crystal; symmetry; case; functional; result
AgAuSc; -; (100)-oriented film, ~9 Å thick; mTASK; density of states within about 0.2 eV of the Fermi level 0.451 states/eV per atom
C3HfTaV; I4mm, tetragonal; -; r2SCAN+D3(BJ); density of states within about 0.2 eV of the Fermi level 0.466 states/eV per atom
(0001) Cu3IrRh3 surface; P63/m, hexagonal; 8.6 Å thick film; HSE06 hybrid DFT; density of states within about 0.2 eV of the Fermi level 0.615 states/eV per atom
(10-11) NTi2 surface; P-31m, trigonal; 9.7 Å thick film; vdW-DF2; density of states within about 0.2 eV of the Fermi level 0.989 states/eV per atom
ε-Au3In; -; -; r2SCAN+SOC; density of states within about 0.2 eV of the Fermi level 0.299 states/eV per atom
AuBi2Mg6; P-62m, hexagonal; -; r2SCAN meta-GGA; density of states within about 0.2 eV of the Fermi level 0.167 states/eV per atom
AgPt; P-3m1, trigonal; -; HSE06 hybrid DFT; "density of states within about 0.2 eV of the Fermi level 0.393 states/eV per atom; mean Fermi velocity 9.031 10⁵ m/s"
C5Ta3V2; -; (100)-oriented film, thickness ≈ 9 Å, indexed as {211} in the underlying cubic cell, Nb substituted for the outermost Ta; v2-sregTM; density of states within about 0.2 eV of the Fermi level 0.369 states/eV per atom